Calculated properties

We ran PBEsol+SOC on CsRbMgMnF6 (Pmmm) (remark: doubtful: it includes the strain energy of another functional's geometry) and found that its ΔE_mix vs. P4/mmm Rb2MgMnF6 and P4/mmm Cs2MgMnF6 is 1.181 meV/atom.